Formula & Space group & Case & Theory & Remark & Impurity–vacancy binding energy (positive if attractive) [eV] \\
\hline
niobium nitride Nb$_2$N & P$\bar{3}$1m, No. 162 & vacancy-mediated W diffusion, substituting for Nb, as a complex with a vacant Nb site & PBEsol on r2SCAN geometries & not checked against measurements & 0.22 \\